Calculated properties

double perovskite Ba2CaOsO6 by r2SCAN → mass density 6.82 g/cm^3, energy above the lowest-energy combination of other phases -63 meV/atom, cohesive energy Ec 5.67 eV/atom, total DOS at the Fermi energy 0.52 per eV per atom
Bi2MgTe4 (R-3m) by rev-vdW-DF2 → mass density 6.94 g/cm^3, energy above the lowest-energy combination of other phases 6 meV/atom
rhombohedral Y2S3 (R-3c) by r2SCAN → mass density 3.58 g/cm^3, energy above the lowest-energy combination of other phases 20 meV/atom, cohesive energy Ec 5.81 eV/atom [lab value: Y2S3 (P21/m): cohesive energy = 5.91 eV per atom (heats of formation); Y2S3 (monoclinic, P21/m): density = 3.87 g/cm³ (theoretical density)]
In4Sb3Se (I-42m) by r²SCAN+rVV10 → mass density 5.44 g/cm^3, energy above the lowest-energy combination of other phases 103 meV/atom, cohesive energy Ec 2.92 eV/atom, total DOS at the Fermi energy 0.26 per eV per atom
trigonal CaCoIO6 (P312) by r2SCAN → mass density 4.89 g/cm^3, energy above the lowest-energy combination of other phases -61 meV/atom, cohesive energy Ec 4.20 eV/atom
orthorhombic Rb2Ag2SnTe4 (Ibam) by r²SCAN+rVV10 → mass density 5.43 g/cm^3, energy above the lowest-energy combination of other phases 12 meV/atom, cohesive energy Ec 2.98 eV/atom
tetragonal AlPO4 (I-4) by r2SCAN → mass density 2.21 g/cm^3, energy above the lowest-energy combination of other phases 7 meV/atom, cohesive energy Ec 5.90 eV/atom [lab value: AlPO4 (phase not stated): density = 2618 kg/m³ (single crystal)]
CaSbS2F (P4/nmm) by optB86b-vdW → mass density 4.00 g/cm^3, energy above the lowest-energy combination of other phases 10 meV/atom, total DOS at the Fermi energy 0.01 per eV per atom
tetragonal Cd4ZnSe5 (I-4) by r²SCAN+rVV10 → mass density 5.58 g/cm^3, energy above the lowest-energy combination of other phases 3 meV/atom, cohesive energy Ec 2.79 eV/atom
triclinic CaGa2Si2O8 (P-1) by r²SCAN+rVV10 → mass density 3.55 g/cm^3, energy above the lowest-energy combination of other phases 40 meV/atom, cohesive energy Ec 5.92 eV/atom
monoclinic Sc3AsTe (P2_1/m) by r²SCAN+rVV10 → mass density 4.99 g/cm^3, energy above the lowest-energy combination of other phases 64 meV/atom, cohesive energy Ec 4.83 eV/atom, total DOS at the Fermi energy 0.54 per eV per atom
tetragonal LiNdOTe (P4/nmm) by r²SCAN+rVV10 → mass density 5.94 g/cm^3
trigonal Ca2In2S5 (P-3m1) by r²SCAN+rVV10 → mass density 3.48 g/cm^3, energy above the lowest-energy combination of other phases 40 meV/atom, cohesive energy Ec 4.28 eV/atom
triclinic BiTaO4 (P-1) by r2SCAN → mass density 9.22 g/cm^3, energy above the lowest-energy combination of other phases 9 meV/atom, cohesive energy Ec 6.02 eV/atom [lab value: BiTaO4 (phase not stated): density = 9.149 g/cm³ (from XRD lattice parameters)]
cubic perovskite BaSiO3 by r2SCAN → mass density 6.50 g/cm^3, energy above the lowest-energy combination of other phases 527 meV/atom, cohesive energy Ec 5.74 eV/atom [lab value: BaSiO3 (P212121): density = 4.4 g/cm³ (given as specific gravity)]
rhombohedral NaBiSe2 (R-3m) by r²SCAN+rVV10 → mass density 6.13 g/cm^3, energy above the lowest-energy combination of other phases -77 meV/atom, cohesive energy Ec 3.13 eV/atom [lab value: NaBiSe2 (NaCl type, disordered cations, Fm-3m): density = 6.4 g/cm³ (powder, pycnometer)]
double perovskite Sr2MgUO6 by r2SCAN → mass density 6.42 g/cm^3, energy above the lowest-energy combination of other phases 9 meV/atom, cohesive energy Ec 6.09 eV/atom
bcc Fe (Im-3m) by r2SCAN → mass density 7.90 g/cm^3, energy above the lowest-energy combination of other phases 0 meV/atom, cohesive energy Ec 4.66 eV/atom, total DOS at the Fermi energy 0.73 per eV per atom [lab value: density = 7.87 g/cm³ (α, bcc, 298 K), cohesive energy = 4.29 eV per atom (298 K)]
tetragonal Sr2PdO4 (I4/mmm) by r2SCAN → mass density 5.92 g/cm^3, energy above the lowest-energy combination of other phases 49 meV/atom, total DOS at the Fermi energy 0.37 per eV per atom
scheelite CaWO4 by r²SCAN+rVV10 → mass density 6.24 g/cm^3, energy above the lowest-energy combination of other phases -135 meV/atom, cohesive energy Ec 6.58 eV/atom [lab value: density = 6 g/cm³ (scheelite, specific gravity)]
orthorhombic Nb5Ir (Cmmm) by r2SCAN → mass density 10.57 g/cm^3, energy above the lowest-energy combination of other phases 27 meV/atom, cohesive energy Ec 6.85 eV/atom, total DOS at the Fermi energy 0.53 per eV per atom
alpha-SnWO4 by r²SCAN+rVV10 → mass density 7.49 g/cm^3, energy above the lowest-energy combination of other phases 4 meV/atom, cohesive energy Ec 5.94 eV/atom
orthorhombic TlThVTe5 (Pmma) by r2SCAN → mass density 7.00 g/cm^3, energy above the lowest-energy combination of other phases 82 meV/atom, cohesive energy Ec 3.79 eV/atom, total DOS at the Fermi energy 0.22 per eV per atom
1T-GeTe2 (P-3m1) by r²SCAN+rVV10 → mass density 6.40 g/cm^3, energy above the lowest-energy combination of other phases 128 meV/atom, cohesive energy Ec 2.94 eV/atom, total DOS at the Fermi energy 0.61 per eV per atom